First-principles data

At the MACE-MPA-0 (machine-learned potential) level, GaAg2EuGe [I4mm] (remark: without LO-TO splitting) shows a highest zone-center phonon of 200 cm-1.

At the PET-OMat-S (machine-learned potential) level, Sr2NiAuN [P4/mmm] (remark: without LO-TO splitting) shows a highest zone-center phonon of 716 cm-1.

At the HSE level, Sn4O [Pm-3m] (remark: without LO-TO splitting) shows a highest zone-center phonon of 92 cm-1.

According to LDA, OsO4 (osmium tetraoxide) [I-42m] (at 6 gigapascals) (remark: without LO-TO splitting) has a highest zone-center phonon of 1027 cm-1.

At the LDA level, GaKPH [P3m1] (remark: without LO-TO splitting) shows a highest zone-center phonon of 1617 cm-1.

According to r²SCAN, Sn4ZnSeTe4 [I4mm] (remark: without LO-TO splitting) has a highest zone-center phonon of 151 cm-1.

At the PET-OMat-S (machine-learned potential) level, BiYRb2S4 [P2/m] (at 4 gigapascals) (remark: without LO-TO splitting) shows a highest zone-center phonon of 276 cm-1.

According to GGA-PBEsol, ordered Mg0.875Hg0.125O [Cmmm] (remark: without LO-TO splitting) has a highest zone-center phonon of 625 cm-1.